Formula, Space group, Case, Theory, Remark, Result
quartz (SiO2), "P3221, trigonal", "interstitial beryllium (Be_i) diffusion, path: the lowest for long-range travel along one line, charge +2", GGA-PBEsol, not checked against measurements, "lowest principal value of the elastic dipole difference, saddle point minus orientation-averaged ground state (positive = expansive) -2.5 eV; middle eigenvalue of ΔP = P_saddle − ⟨P_ground state⟩, with ⟨ ⟩ the average over orientations (positive for lattice expansion) -0.2 eV; largest principal value of the saddle-point elastic dipole tensor relative to the orientationally averaged ground-state dipole tensor (positive for lattice expansion) 0.3 eV"
amorphous-phase InGaZnO4, -, "O atom (bonded to 2 In and 1 Ga at 1.81 to 2.12 Å), pristine, quenched model 3", r²SCAN with semicore states, such values missed their lab check; a learned potential made the glass, NQCC C_Q for ¹⁷O 5.42 MHz
cymene adsorbed on Ru(10-15), -, cymene: p-cymene, RPBE//rev-vdW-DF2, the same calculation in rev-vdW-DF2 missed its lab check, "adsorption energy, with more negative values meaning stronger binding -0.64 eV; reaction energy of formation from gaseous CH4 and gaseous H2 9.36 eV"
unsupported (010) nanosheet comprising 6 cationic layers of antipolar Pbca-HfO2, -, "10.0 × 5.2 × 5.0 Å cell setting, bare surfaces, lateral lattice parameters relaxed, areas from the unrelaxed slab", r²SCAN+rVV10, not checked against measurements, bond length averaged over cation layer 1 as counted from each of the two surfaces 2.051 Å; bond length averaged over cation layer 2 as counted from each of the two surfaces 2.131 Å; bond length averaged over cation layer 3 as counted from each of the two surfaces 2.139 Å